When a surface Hf atom (bonded to 4 O and 2 F, and to Cl of the adsorbate; 0.9 Å below the adsorbate-free surface's top heavy atom) beside reacted SiMe3Cl (split into C3H9Si (on O) and Cl (on Hf)) on monoclinic HfO2(001) after fluorination, with 7.6 F atoms/nm² in bridge sites (at a coverage of 0.95/nm²) is calculated with HSE06 ΔSCF on r2SCAN+rVV10 geometries (remark: its lab check passed, but had no case like this; one of several forms of this termination; the surface is metastable, as it has a lower form; other products may be lower; less sure for a transition metal in a compound), the hafnium 4f7/2 core-electron binding energy shift (ΔCEBE) from the same level in the substrate is 0.54 eV.